DFT results

transition-state theory on ωB97M(2)//PBE0-D3(BJ) predicts that the gas-phase reaction InMe3 + H2O → InMe2(OH) + CH4 (remark: not checked against measurements; the barrier from the reactants' complex may be much higher) has a log10 of the pseudo-first-order rate constant in s⁻¹ at 100 Pa of co-reactant and 200 °C of -2.0, a log10 of the pseudo-first-order rate constant in s⁻¹ at 100 Pa of co-reactant and 300 °C of -1.1 and a log10 of the pseudo-first-order rate constant in s⁻¹ at 100 Pa of co-reactant and 400 °C of -0.5.

ωB97M-V//ωB97X-D3(BJ) predicts that gaseous RhO3 (name: rhodium trioxide) (remark: not checked against measurements; the double hybrid and the other functionals disagree; spin-contaminated) has an EA_vert of 3.70 eV, an AEA of 3.79 eV and a vertical detachment energy (VDE) of the anion of 3.90 eV.

r²SCAN+rVV10 predicts that a 0°-aligned MoSe2 bilayer undergoing interlayer slip from AbA-BcB to AbA-CaC stacking (vertical pressure Pz = 2 GPa, site labels in bottom-up order, uppercase anions) (remark: not checked against measurements) has an EDW (shear wall, FK model) of 1.158 eV/nm, a Frenkel-Kontorova tensile soliton energy of 1.868 eV/nm and a tensile domain wall width (Frenkel-Kontorova model) of 4.88 nm.

r²SCAN gives InP (space group F-43m) doped with 6.1×10²⁰ cm⁻³ C occupying 3.12% of the P sublattice (neutral dopants in a periodic supercell, lattice constants fixed at the undoped r2SCAN+rVV10 values, without SOC) (remark: not checked against measurements) a depth of EF below the valence-band edge for rigid undoped-host bands with the same hole count of 0.175 eV and a Fermi-level DOS of the undoped crystal in the rigid-band approximation (RBA) at the same hole density p of 5.3e+21 per eV per cm³.

r²SCAN+rVV10 predicts that bis(ethylcyclopentadienyl)ruthenium adsorbed on chlorinated monoclinic HfO2(-111), with 2.3 terminal Cl and 6.9 bridging Cl per nm² (1.31 nm² cell) (remark: not checked against measurements; includes the strain of a crowded layer) has an adsorption energy of the intact molecule, negative when bound of -0.72 eV.

r²SCAN+rVV10 gives the reaction NH3(g) + CH3* → NH2* + CH4(g) (exchange with a surface group; the molecule's H atom bonds to the surface group's C atom, and the rest of the molecule stays on the surface) at a surface Ga atom on H/GaN(0001), with the reaction site excluded from the H coverage (H on 3 of every 4 surface atoms, including a neighbouring Ga, 1.05 nm² slab cell) a ΔE_ZPE of the intrinsic activation barrier (adsorbed state → TS) of -0.17 eV, a zero-point correction to ETS, with the separated reactants as the zero of energy of -0.02 eV, a zero-point vibrational energy (ZPVE) correction to the adsorption energy of the reactant before it reacts of 0.15 eV and a ZPE correction to the reaction energy, separated reactants → separated products of 0.05 eV.

r²SCAN-D4//PBE0-D3(BJ) predicts that the gas-phase reaction MoOBr4 + SiH4 → Mo(O)HBr3 + SiH3Br (remark: not checked against measurements) has an enthalpy of activation at 298 K (one step, relative to separated reactants) of 85.5 kJ/mol.

rev-vdW-DF2 predicts that MoCp(CO)2(NO) adsorbed on Mo(110) precovered with 1.1 (Cp) per nm² (lateral cell area: 1.75 nm²) (remark: it may split as it lands) has a net Bader charge of the adsorbate of -2.99 e, an adsorption-induced work function shift Δφ of -0.27 eV and a maximum harmonic vibrational wavenumber of the adsorbate of 3158 1/cm.

r²SCAN+rVV10 gives tetragonal ZrO2 (P42/nmc) containing 12.5 at.% Ge (cation basis) aggregated on adjacent cation sites (Zr28Ge4O64 periodic cell, no epitaxial constraint, relaxed lattice) a mean Bader charge on Ge atoms of 2.51 e, a mean Bader charge on Zr atoms of 2.70 e and a mean Bader charge on O atoms of -1.34 e.

rev-vdW-DF2 gives a stack of α-In2Se3 (fourfold side up), α-In2Se3 (fourfold side down) and α-In2Se3 (fourfold side down) (bottom to top) in AcBbA BaAcB AbBcA stacking (stacking listed bottom to top, anions in uppercase) (remark: not checked against measurements; rough, as the gap is nearly or fully closed) an interlayer binding energy per interface of 16.28 meV/Å^2, a change in electrostatic potential from the bottom vacuum to the top vacuum of -578.0 mV and an OOP 2D polarization (positive when pointing up) of -5.118 pC/m.

PBE0-D3(BJ)//ωB97X-D3(BJ) predicts that gaseous CF3OCHF2 (name: difluoromethyl trifluoromethyl ether) has a vertical IP of 13.42 eV.

HSE06 on HSE06+D3(BJ) geometries predicts that an O atom (bonded to 4 Hf at 2.09 to 2.44 Å; 3.0 Å into the amorphous HfO2 from the interface) in a stack of amorphous HfO2 on monolayer WSe2 (remark: one small model of the interface) has an oxygen partial atomic charge (IAO scheme, ground state) of -0.82 e.

PBEsol ΔSCF on HSE06 geometries gives a Si atom (bonded to 2 P at 2.30 Å and 2 Si at 2.33 Å; at the interface) in a stack of pseudomorphic GaP on Si(001) (remark: atoms' shifts narrowly missed their lab check; one small model of the interface; the frozen core made Si's shifts 12% too large in test molecules) a Si 2p core-electron binding energy shift (ΔCEBE), with the average inside the silicon set to zero of 0.83 eV, an initial-state Si 2p core-level shift with respect to the average line position in the Si interior of 0.76 eV and a final-state term of ΔEB(Si 2p) relative to the mean line in the Si interior of 0.07 eV.

scalar-relativistic Hartree-Fock predicts that a neutral H atom interacting with a neutral Zr atom in vacuum (lowest potential curve found, separated-atom asymptote set to zero) (remark: not checked against measurements) has an E_int at R = 0.05 Å of 7664.5 eV, an E_int at R = 0.07 Å of 4801.4 eV, an E_int at R = 0.1 Å of 2817.0 eV, an E_int at R = 0.125 Å of 1959.7 eV, an E_int at R = 0.15 Å of 1423.9 eV and an E_int at R = 0.2 Å of 826.0 eV.

DFT-LDA gives wurtzite GaN with Zn on 18.8% of the cation sites and compensating vacancies on 6.25% of the N sites (stress-free, one quasi-random Ga39Zn9N45 cell, single domain) (remark: not checked against measurements; the gap is narrow, which makes responses unsure) a piezoelectric tensor element e33 of 0.85 C/m2, a piezoelectric tensor element e31 of -0.48 C/m2, a piezoelectric tensor element e15 of -0.30 C/m2 and a piezoelectric stress constant e31,f of a clamped thin film of -0.73 C/m2.

r²SCAN on r²SCAN+rVV10 geometries gives a surface Ru atom (bonded to 9 Ru, and to N of the adsorbate; level with the adsorbate-free surface's top heavy atom; one of 3 alike) beside the adsorbed product of the step N2H4 → NHNH2* + H* (N2H4 dissociates at a bond to H) on clean (0001) surface of ruthenium (surface coverage 0.99 nm⁻²) (remark: the product may have lower forms) a Bader charge on Ru in the ground state of 0.13 e, a net Bader charge of the core-ionized ruthenium atom, core-hole charge included of -0.16 e and a highest minus lowest initial-state Ru 3d5/2 core-level shift (CLS) among like atoms of 0.07 eV.